crystal & system & functional & remark & s-projected atomic spin population (PAW sphere) [electrons] & p contribution to the atom's net spin in its projector augmented-wave (PAW) sphere [electrons] & d-orbital spin population in the atom's PAW sphere [electrons] \\
\hline
low-density a-InGaZnO4 (ρ = 5.24 g/cm³) & In atom (neighbours O at 2.06, 2.10, 2.14, 2.24, 2.51 and 2.54 Å; nearest metal Zn at 3.13 Å; 4.77 Å from the defect) at an O vacancy (charge +1; the missing O was bonded to 2 Ga and 1 Zn; nearest metals Zn at 1.8 Å, Ga at 1.8 Å, Ga at 2.8 Å, Ga at 3.7 Å and In at 3.9 Å) & HSE06 on r2SCAN geometries & a learned potential made the glass; this form is never the stable one in HSE06 & 0.003 & 0.001 & 0.001 \\